Relaxed structures from a DFT study of randomly placed Ni atoms on Ru sites in Ru (P63/mmc); 3.1 per 100 lattice sites

They can include metastable forms, forms that only their symmetry keeps from distorting, and reference structures, such as a clean host or a free molecule. Many lattices were held, and may come from another functional. Learned potentials proposed many of the starting structures, and made any amorphous part.

A periodic cell (6 Ni and 186 Ru atoms), relaxed in PBEsol with the lattice free:
192
Lattice="5.3607 -9.2857 -8.4573 10.7203 0.0026 8.4538 -5.3607 -9.2805 8.4516" pbc="T T T"
Ru 5.391 -10.827 -5.302
Ru 4.024 -8.513 -5.279
Ru 6.7 -8.536 -5.282
Ru 2.683 -12.379 -3.181
Ru 5.368 -12.366 -3.179
Ru 4.034 -10.055 -3.167
Ni 6.702 -10.055 -3.183
Ru 9.38 -10.069 -3.172
Ru 5.379 -7.755 -3.171
Ru 8.018 -7.756 -3.172
Ru 2.675 -7.736 -3.171
Ru 4.026 -5.435 -3.161
Ru 2.687 -15.475 -1.069
Ru 1.34 -13.152 -1.061
Ru 4.025 -13.133 -1.061
Ru 6.705 -13.149 -1.077
Ru 2.681 -10.827 -1.059
Ru 5.385 -10.814 -1.063
Ru 8.021 -10.806 -1.066
Ru 10.722 -10.833 -1.069
Ru 1.34 -8.501 -1.063
Ru 4.021 -8.497 -1.066
Ni 6.695 -8.513 -1.055
Ru 9.365 -8.513 -1.069
Ru 12.047 -8.516 -1.063
Ru 2.68 -6.184 -1.053
Ru 5.37 -6.198 -1.053
Ni 1.341 -3.868 -1.051
Ru 4.025 -3.88 -1.06
Ru 8.035 -6.198 -1.048
Ru 6.701 -14.697 1.049
Ru 5.361 -12.371 1.046
Ru 8.04 -12.369 1.041
Ru 10.727 -12.379 1.044
Ru 4.024 -10.051 1.044
Ru 9.378 -10.057 1.039
Ru 12.062 -10.055 1.049
Ru 6.7 -10.033 1.045
Ru 0.014 -3.102 1.05
Ru 0.003 -17.021 1.055
Ru 2.675 -17.022 1.056
Ru 1.346 -14.7 1.061
Ru 4.02 -14.696 1.051
Ru -0.001 -12.381 1.053
Ru 2.672 -12.362 1.053
Ru 14.742 -10.065 1.057
Ru 1.338 -10.049 1.053
Ni 0.005 -7.737 1.053
Ru 2.673 -7.732 1.053
Ru 5.358 -7.742 1.062
Ru 8.028 -7.738 1.063
Ru 10.718 -7.734 1.052
Ru 13.403 -7.742 1.052
Ru 1.335 -5.401 1.051
Ru 4.02 -5.415 1.053
Ru 6.697 -5.415 1.058
Ru 9.382 -5.413 1.062
Ru 2.663 -3.118 1.058
Ru 5.362 -3.078 1.062
Ru 1.339 -0.776 1.053
Ru 4.018 -17.799 3.17
Ru 0 -15.477 3.178
Ru 2.687 -15.491 3.173
Ru 5.36 -15.473 3.169
Ru 8.03 -15.483 3.164
Ru -1.346 -13.152 3.177
Ru 1.337 -13.15 3.169
Ru 4.016 -13.154 3.163
Ru 6.7 -13.15 3.159
Ru 12.062 -13.152 3.166
Ru 9.381 -13.144 3.162
Ru -0.001 -10.829 3.171
Ru 2.684 -10.824 3.162
Ru 5.364 -10.829 3.166
Ru 8.037 -10.826 3.167
Ru 10.723 -10.825 3.161
Ru 13.4 -10.834 3.167
Ru -1.326 -8.5 3.169
Ru 1.326 -8.502 3.166
Ru 4.026 -8.504 3.164
Ru 6.696 -8.503 3.162
Ru 9.38 -8.507 3.161
Ru 12.057 -8.508 3.168
Ru 0.004 -6.205 3.161
Ru 2.681 -6.173 3.158
Ru 5.352 -6.184 3.168
Ru 8.036 -6.172 3.178
Ru 10.725 -6.184 3.172
Ru 13.398 -6.189 3.179
Ru -1.334 -3.858 3.163
Ru 1.341 -3.865 3.166
Ru 4.023 -3.86 3.163
Ru 6.711 -3.851 3.169
Ru 9.368 -3.86 3.175
Ru 2.675 -1.545 3.159
Ni 5.361 -1.548 3.172
Ru 5.368 -17.033 5.275
Ru 8.04 -17.027 5.283
Ru 1.342 -14.7 5.283
Ru 4.011 -14.715 5.282
Ru 6.699 -14.698 5.279
Ru 9.375 -14.7 5.277
Ru 12.064 -14.694 5.278
Ru -2.711 -12.385 5.292
Ru 0.002 -12.375 5.275
Ru 2.674 -12.379 5.29
Ru 5.356 -12.376 5.279
Ru 8.042 -12.374 5.279
Ru 10.722 -12.375 5.284
Ru -1.339 -10.057 5.278
Ru 1.342 -10.051 5.278
Ru 4.018 -10.058 5.274
Ru 6.699 -10.053 5.28
Ru 12.081 -10.052 5.283
Ru 9.379 -10.046 5.281
Ru -2.678 -7.738 5.274
Ru -0.005 -7.735 5.285
Ru 2.681 -7.73 5.275
Ru 5.37 -7.72 5.284
Ru 8.043 -7.733 5.282
Ru 10.718 -7.723 5.285
Ru -1.326 -5.398 5.275
Ru 1.337 -5.419 5.278
Ru 4.012 -5.397 5.273
Ru 6.703 -5.404 5.278
Ru 9.379 -5.41 5.289
Ru 12.06 -5.394 5.287
Ru 2.691 -3.087 5.276
Ru 5.367 -3.077 5.278
Ni 8.036 -3.09 5.278
Ru 10.726 -3.103 5.29
Ru 6.668 -0.787 5.278
Ru 9.389 -17.807 7.397
Ru 5.358 -15.475 7.39
Ru 8.037 -15.467 7.392
Ru 10.719 -15.476 7.392
Ru 4.011 -13.166 7.394
Ru 1.319 -13.148 7.4
Ru 6.702 -13.148 7.4
Ru 9.381 -13.148 7.389
Ru -2.68 -10.833 7.401
Ru -0.004 -10.829 7.401
Ru 2.677 -10.826 7.397
Ru 5.356 -10.828 7.402
Ru 8.039 -10.828 7.396
Ru 10.725 -10.82 7.394
Ru -4.02 -8.505 7.4
Ru -1.351 -8.528 7.403
Ru 1.341 -8.513 7.398
Ru 4.026 -8.503 7.397
Ru 6.704 -8.508 7.392
Ru 9.403 -8.481 7.399
Ru 0.002 -6.183 7.402
Ru 2.676 -6.184 7.39
Ru 5.356 -6.181 7.391
Ru 8.039 -6.185 7.395
Ru 10.73 -6.195 7.398
Ru 4.015 -3.85 7.39
Ru 6.728 -3.858 7.387
Ru 9.375 -3.854 7.39
Ru 8.033 -1.558 7.396
Ru 10.722 -1.551 7.393
Ru 6.7 -14.696 9.506
Ru 9.381 -14.697 9.516
Ru 2.676 -12.378 9.517
Ru 5.352 -12.378 9.508
Ru 8.047 -12.36 9.509
Ru -1.324 -10.067 9.52
Ru 1.329 -10.063 9.512
Ru 4.017 -10.054 9.511
Ru 6.695 -10.06 9.521
Ru 9.382 -10.045 9.505
Ru -0.006 -7.739 9.509
Ru 2.68 -7.733 9.51
Ru 5.378 -7.731 9.51
Ru 8.051 -7.732 9.509
Ru 4.016 -5.411 9.503
Ru 6.698 -5.406 9.504
Ru 9.386 -5.413 9.502
Ru 8.049 -3.104 9.499
Ru 6.702 -13.145 11.628
Ru 2.668 -10.841 11.628
Ru 5.336 -10.833 11.628
Ru 8.041 -10.829 11.625
Ru 1.336 -8.516 11.622
Ru 4.021 -8.504 11.621
Ru 6.699 -8.509 11.621
Ru 5.362 -6.189 11.625
Ru 8.045 -6.182 11.613
Ru 4.014 -10.059 13.736
Ru 6.698 -10.057 13.741
Ru 5.353 -7.746 13.731

A periodic cell (6 Ni and 186 Ru atoms), relaxed in PBEsol with the lattice free:
192
Lattice="-8.0342 9.2831 -4.2345 -2.681 4.6333 12.6917 10.7229 9.2886 -0.0082" pbc="T T T"
Ru -6.699 8.511 -3.175
Ru -5.357 10.828 -3.17
Ru -2.685 10.85 -3.184
Ru -4.021 13.165 -3.179
Ru -1.33 13.155 -3.174
Ru -0.011 15.485 -3.173
Ru 2.689 15.476 -3.172
Ru 1.336 17.789 -3.182
Ru -4.015 5.412 -1.05
Ru -1.34 5.413 -1.053
Ru 1.366 5.44 -1.061
Ru -5.36 7.735 -1.053
Ru -2.66 7.738 -1.062
Ru 0.02 7.738 -1.055
Ni 2.682 7.741 -1.062
Ru 1.356 10.046 -1.067
Ru 4.021 10.033 -1.059
Ru -6.698 10.057 -1.062
Ru -4.009 10.056 -1.058
Ru -1.335 10.059 -1.063
Ru 6.7 10.06 -1.066
Ru -5.348 12.38 -1.063
Ru -2.673 12.379 -1.064
Ru 0.018 12.361 -1.06
Ru 2.688 12.388 -1.062
Ru 5.355 12.362 -1.057
Ru 8.04 12.381 -1.065
Ru -1.334 14.704 -1.067
Ru 1.345 14.698 -1.065
Ru 4.033 14.699 -1.061
Ru -0.018 17.044 -1.069
Ru 2.687 17.022 -1.066
Ru 0.013 6.189 1.05
Ru 5.345 6.19 1.047
Ru 3.999 8.49 1.048
Ru 0.02 10.813 1.046
Ru 2.689 10.831 1.047
Ru 5.353 10.828 1.045
Ru -6.701 13.149 1.046
Ru -1.33 13.145 1.046
Ru 4.04 13.142 1.047
Ru 6.683 13.146 1.048
Ru -4.004 13.164 1.048
Ru 1.338 13.166 1.049
Ru -2.671 15.47 1.046
Ru 0.003 15.48 1.043
Ru 2.688 15.472 1.048
Ru 5.36 15.49 1.047
Ni -1.334 17.787 1.049
Ru 0.003 1.562 1.058
Ru -1.343 3.869 1.059
Ru 1.343 3.876 1.059
Ru -2.663 6.189 1.059
Ni 2.68 6.196 1.062
Ru -6.698 8.499 1.052
Ru -4.024 8.497 1.051
Ru -1.341 8.51 1.056
Ru 1.363 8.493 1.056
Ru 6.695 8.514 1.051
Ru -8.037 10.826 1.053
Ru -5.357 10.823 1.054
Ru -2.676 10.831 1.054
Ru 8.033 10.84 1.058
Ru 1.341 17.793 1.05
Ru -0.018 3.092 3.171
Ru -4.031 5.415 3.171
Ru -1.335 5.408 3.171
Ru 1.352 5.421 3.174
Ru 4.008 5.426 3.173
Ni -5.356 7.735 3.168
Ru -2.688 7.72 3.171
Ru -0.006 7.733 3.166
Ru 2.691 7.727 3.166
Ru 5.37 7.742 3.156
Ru -6.694 10.046 3.169
Ru -4.015 10.046 3.169
Ru 1.344 10.048 3.161
Ru 6.694 10.048 3.161
Ru -1.33 10.059 3.166
Ru 4.025 10.054 3.164
Ru 9.384 10.058 3.168
Ru -8.025 12.358 3.171
Ru -5.348 12.377 3.161
Ru -2.683 12.364 3.166
Ru 0.027 12.369 3.168
Ru 2.7 12.391 3.158
Ni 5.366 12.371 3.162
Ru 8.023 12.396 3.159
Ru -4.012 14.695 3.169
Ru -1.327 14.702 3.165
Ru 1.348 14.695 3.164
Ru 4.041 14.699 3.172
Ru -2.663 17.023 3.159
Ru 0.01 17.02 3.165
Ru 2.702 17.003 3.169
Ru 1.344 19.342 3.157
Ru -1.346 3.85 5.289
Ru -2.678 6.183 5.283
Ru 0.006 6.185 5.282
Ru 2.681 6.189 5.28
Ru -4.03 8.495 5.289
Ru -1.34 8.508 5.279
Ru 1.361 8.509 5.285
Ru 4.024 8.508 5.279
Ru -8.039 10.823 5.279
Ru -5.355 10.825 5.283
Ru -2.674 10.826 5.292
Ru 0.008 10.83 5.287
Ru 2.685 10.834 5.274
Ru 5.366 10.835 5.28
Ru 8.036 10.829 5.276
Ru -9.374 13.144 5.278
Ru -6.697 13.148 5.285
Ru -4.012 13.148 5.288
Ru -1.331 13.145 5.275
Ru 4.046 13.123 5.283
Ru 6.684 13.143 5.281
Ru 1.347 13.152 5.282
Ru -5.354 15.474 5.278
Ru -2.674 15.466 5.283
Ru 0.009 15.471 5.285
Ru 2.683 15.472 5.275
Ru 5.364 15.484 5.282
Ru -4.021 17.805 5.276
Ru -1.331 17.791 5.27
Ru 1.345 17.789 5.273
Ru 4.041 17.784 5.275
Ru -0.004 20.113 5.271
Ru -1.339 5.413 7.396
Ru 1.34 5.412 7.403
Ru -5.359 7.728 7.393
Ru -2.673 7.735 7.401
Ru 0.007 7.735 7.4
Ru 2.686 7.734 7.397
Ru -6.699 10.044 7.397
Ru 6.704 10.036 7.389
Ru -4.014 10.05 7.403
Ru -1.328 10.058 7.402
Ru 1.343 10.057 7.404
Ru 4.028 10.055 7.394
Ru -8.036 12.371 7.403
Ru -5.353 12.374 7.398
Ru -2.669 12.376 7.408
Ru 0.026 12.385 7.402
Ru 2.673 12.383 7.388
Ru 5.365 12.371 7.388
Ru 8.037 12.381 7.394
Ru -6.694 14.697 7.4
Ru -4.014 14.697 7.4
Ru -1.332 14.695 7.396
Ru 1.346 14.682 7.384
Ru 4.025 14.69 7.385
Ru 6.702 14.697 7.388
Ru -5.361 17.038 7.396
Ru -2.675 17.018 7.391
Ru 0.007 17.018 7.394
Ru 2.685 17.019 7.394
Ru -1.339 19.337 7.402
Ru 1.342 19.342 7.38
Ru 0.004 21.663 7.39
Ru -2.684 6.185 9.513
Ru -0.003 6.187 9.521
Ru -4.022 8.505 9.52
Ru -1.329 8.523 9.521
Ru 1.341 8.511 9.524
Ru -8.04 10.821 9.521
Ru -5.355 10.825 9.517
Ru -2.678 10.826 9.522
Ru 2.676 10.839 9.509
Ru 5.362 10.828 9.505
Ru 0.009 10.86 9.521
Ru -6.694 13.143 9.517
Ru -3.998 13.142 9.518
Ru -1.311 13.141 9.509
Ni 1.34 13.148 9.505
Ru 4.01 13.15 9.512
Ru 6.681 13.152 9.51
Ru -2.678 15.468 9.512
Ru 0.013 15.459 9.525
Ru 2.68 15.458 9.498
Ru 5.364 15.473 9.508
Ru -1.331 17.772 9.51
Ru 1.344 17.788 9.51
Ru 4.015 17.775 9.511
Ru -1.342 5.412 11.628
Ru -2.672 7.748 11.634
Ru 0.001 7.732 11.636
Ru 1.32 10.074 11.625
Ru 4.024 10.054 11.63
Ru 2.655 12.38 11.633
Ru 5.338 12.374 11.619
Ru 6.698 14.698 11.642

A periodic cell (6 Ni and 186 Ru atoms), relaxed in PBEsol with the lattice free:
192
Lattice="1.3336 -2.3167 12.681 -12.069 -6.9675 0.0039 6.6978 -11.5977 -4.2326" pbc="T T T"
Ru -5.371 -17.026 -3.172
Ru -2.693 -17.022 -3.176
Ru -4.035 -14.705 -3.172
Ru -1.342 -14.703 -3.17
Ru 1.342 -14.711 -3.167
Ru -0.002 -12.373 -3.17
Ru 2.686 -12.383 -3.164
Ru 5.341 -12.378 -3.178
Ru 4.019 -10.061 -3.169
Ru -4.033 -17.794 -1.059
Ru -5.375 -15.486 -1.051
Ru -2.686 -15.474 -1.064
Ru 0.015 -15.474 -1.058
Ru -6.704 -13.152 -1.055
Ru -4.026 -13.151 -1.061
Ru -1.331 -13.151 -1.056
Ru 1.34 -13.168 -1.055
Ni 4.015 -13.144 -1.054
Ru -8.05 -10.83 -1.056
Ru -2.682 -10.827 -1.052
Ru 0.001 -10.83 -1.056
Ru 2.697 -10.827 -1.061
Ru 5.338 -10.825 -1.052
Ru -1.357 -8.505 -1.063
Ru 1.349 -8.524 -1.056
Ru 4.015 -8.524 -1.063
Ru -2.683 -6.207 -1.056
Ru -0.005 -6.184 -1.058
Ru 2.681 -6.187 -1.061
Ru 1.339 -3.87 -1.054
Ru -5.362 -10.831 -1.048
Ru -6.695 -8.51 -1.045
Ru -4.003 -8.5 -1.047
Ru 2.686 -12.378 1.047
Ru -5.376 -17.022 1.056
Ru -2.715 -17.013 1.061
Ru -6.72 -14.706 1.062
Ru -4.019 -14.697 1.056
Ru -1.34 -14.693 1.057
Ni 1.341 -14.674 1.051
Ru -8.052 -12.38 1.057
Ru -5.368 -12.379 1.057
Ru -2.685 -12.378 1.053
Ru -0.013 -12.365 1.051
Ru 5.337 -12.375 1.056
Ru -9.39 -10.06 1.057
Ru -6.711 -10.062 1.064
Ru -1.327 -10.062 1.064
Ru 1.335 -10.057 1.052
Ni 4.008 -10.071 1.052
Ru -4.022 -10.029 1.059
Ru -10.726 -7.742 1.063
Ru -8.032 -7.741 1.062
Ru -5.338 -7.741 1.066
Ni -2.688 -7.742 1.053
Ru -0.011 -7.733 1.051
Ru 2.661 -7.737 1.053
Ru -6.712 -5.413 1.065
Ru -4.014 -5.422 1.066
Ru -1.351 -5.43 1.056
Ru 1.348 -5.427 1.054
Ru -2.686 -3.081 1.063
Ru -0.017 -3.106 1.058
Ru -4.036 -17.807 3.17
Ru -1.356 -17.78 3.167
Ru -5.369 -15.467 3.165
Ru -2.694 -15.467 3.171
Ru 0.008 -15.454 3.166
Ru 2.655 -15.458 3.156
Ru 1.332 -13.154 3.163
Ru -6.703 -13.137 3.17
Ru -4.027 -13.146 3.17
Ru -1.357 -13.137 3.17
Ru 4.01 -13.143 3.156
Ru 6.705 -13.13 3.158
Ru -8.055 -10.828 3.176
Ru -5.365 -10.822 3.171
Ru -2.691 -10.818 3.163
Ru -0.002 -10.825 3.165
Ru 2.687 -10.815 3.161
Ru 5.34 -10.816 3.168
Ru -9.384 -8.509 3.172
Ru -6.694 -8.508 3.177
Ni -4.022 -8.507 3.173
Ru -1.375 -8.496 3.167
Ru 1.318 -8.507 3.164
Ru 4.01 -8.523 3.159
Ru -8.051 -6.185 3.182
Ru -5.356 -6.181 3.167
Ru -2.687 -6.211 3.167
Ru -0.01 -6.17 3.165
Ru 2.677 -6.183 3.169
Ru -4.033 -3.851 3.176
Ru -1.357 -3.878 3.169
Ru 1.329 -3.865 3.177
Ru -0.008 -1.548 3.16
Ni -4.037 -19.337 5.281
Ru -5.376 -17.028 5.275
Ru -2.7 -17.023 5.284
Ru -0.011 -17.009 5.274
Ru -6.712 -14.709 5.279
Ru -4.036 -14.698 5.282
Ru -1.358 -14.708 5.279
Ru 1.332 -14.69 5.27
Ru 4.007 -14.693 5.271
Ru -8.057 -12.374 5.285
Ru -5.37 -12.377 5.285
Ru -2.692 -12.372 5.276
Ru -0.009 -12.369 5.275
Ru 2.683 -12.371 5.272
Ru 5.358 -12.37 5.282
Ru -9.392 -10.054 5.292
Ru -6.715 -10.056 5.282
Ru -1.348 -10.055 5.278
Ru 1.331 -10.059 5.272
Ru -4.03 -10.037 5.284
Ru 4.012 -10.05 5.268
Ru -10.732 -7.739 5.29
Ru -8.048 -7.726 5.287
Ru -5.355 -7.737 5.288
Ru -2.719 -7.729 5.276
Ru -0.016 -7.728 5.269
Ru 2.669 -7.729 5.275
Ru -6.704 -5.406 5.288
Ru -4.028 -5.414 5.28
Ru -1.356 -5.415 5.275
Ru 1.334 -5.411 5.285
Ru -2.699 -3.075 5.281
Ru -0.04 -3.073 5.277
Ru -4.039 -17.807 7.402
Ru -1.35 -17.786 7.391
Ru -5.373 -15.471 7.392
Ru -2.693 -15.466 7.398
Ru -0.007 -15.468 7.403
Ru 2.672 -15.467 7.4
Ru -1.35 -13.15 7.393
Ru -6.715 -13.148 7.397
Ru -4.031 -13.146 7.396
Ru 1.336 -13.143 7.398
Ru 4.011 -13.148 7.383
Ru 6.707 -13.138 7.398
Ru -8.05 -10.825 7.398
Ru -5.366 -10.826 7.396
Ru -2.691 -10.824 7.392
Ru -0.007 -10.824 7.386
Ru 2.676 -10.826 7.403
Ru 5.353 -10.828 7.392
Ru -9.404 -8.501 7.399
Ru -6.709 -8.507 7.399
Ru -4.034 -8.503 7.406
Ru -1.354 -8.499 7.391
Ru 1.33 -8.504 7.392
Ru 4.011 -8.504 7.394
Ru -5.369 -6.186 7.387
Ru -2.681 -6.187 7.395
Ru -0.007 -6.184 7.386
Ru 2.674 -6.184 7.394
Ru -1.352 -3.864 7.396
Ru 1.323 -3.853 7.392
Ru -5.377 -17.019 9.513
Ru -6.715 -14.702 9.514
Ru -4.037 -14.697 9.511
Ru -1.347 -14.698 9.518
Ru -8.066 -12.361 9.511
Ru -5.373 -12.373 9.518
Ru -2.695 -12.369 9.511
Ru -0.01 -12.371 9.516
Ru 2.67 -12.379 9.519
Ru -9.4 -10.052 9.517
Ru -6.712 -10.057 9.51
Ru -4.027 -10.057 9.518
Ru -1.349 -10.053 9.505
Ru 1.333 -10.058 9.514
Ru 4.015 -10.051 9.502
Ru -8.06 -7.735 9.512
Ru -5.386 -7.732 9.515
Ru -2.688 -7.734 9.515
Ru -0.017 -7.731 9.512
Ru 2.672 -7.732 9.513
Ru -4.027 -5.412 9.512
Ru -1.343 -5.398 9.509
Ru 1.331 -5.413 9.515
Ru -0.007 -3.084 9.504
Ru -8.046 -10.826 11.627
Ru -9.408 -8.504 11.63
Ru -6.707 -8.511 11.63
Ru -4.032 -8.503 11.637
Ru -5.366 -6.188 11.623
Ru -2.682 -6.184 11.631
Ru -0.012 -6.186 11.63
Ru -1.35 -3.862 11.64
Ru 1.332 -3.863 11.626
